Calculated properties

When InPSe2S2 (space group P1) (wavelength: 2090) is calculated with crystal optics for second-harmonic generation (r²SCAN+rVV10's bands, shifted to HSE06's gap), the walk-off angle along the optimal phase-matching direction at 2090 nm is 2.2 degrees, the birefringence at 2090 nm is 0.131 and the short-wavelength phase-matching limit of the SHG output is 538 nm. When AgBiP2Se6 (space group R3) (wavelength: 2090) is calculated with crystal optics for second-harmonic generation (r²SCAN's bands, shifted to HSE06's gap), the walk-off angle along the optimal phase-matching direction at 2090 nm is 11.8 degrees, the birefringence at 2090 nm is 0.764 and the short-wavelength phase-matching limit of the SHG output is 565 nm.